Crystal & Space group & System & Functional & N(E) within ~0.2 eV of E_F [states/eV per atom] \\
\hline
Mo8NbTa2(001) surface & C2/m, monoclinic & film thickness 6.8 Å & HSE06 & 0.655 \\
In3AuCa3Ge2(10-10) surface & P-62m, hexagonal & film thickness 6.3 Å & optB88-vdW & 0.827 \\